α-cristobalite SiO2(101) with 4.9 single silanols per nm², band of the bend of OH bonded to Si (mixed with the motion of the slab's own bonds; the lower in wavenumber of 2 such; one mode per cell) at the reacting site after the step O-SiMe3* + ZnEt2 → O-ZnEt* + SiMe3Et (earlier: SiMe3(NMe2) binds at O-H and loses NMe2 as HNMe2), 1.6 nm² cell
functional: GGA-PBEsol
remark: not checked against measurements; the product may have lower forms; less sure, as it couples to atoms that were held; rough, from few k-points
infrared intensity (per cell, summed over both in-plane directions): 88 km/mol